Simulation summary

Formula & Space group & Case & Theory & Result \\
\hline
MoN & P63/mmc & O substituting for N, 6.25% O & DFT-PBE & lattice parameter a 2.862 Å; unit-cell parameter c 11.44 Å; average distance from the dopant site to its 6 nearest neighbors 2.240 Å; atomic volume change ΔΩ/Ω$_0$ 0.405 % \\
Zr$_2$Fe$_3$Ga & P6$_3$/mmc, hexagonal & Zn-on-Ga substitution, 1-in-6 replacement & DFT-r2SCAN & electronic DOS in a window of about ±0.4 eV centered on the Fermi energy 0.654 states/eV per atom; spin polarisation near the Fermi level -12.92 %; total spin magnetic moment of the cell 23.32 μ_B; maximum spin magnetic moment on a single atom 2.045 μ_B \\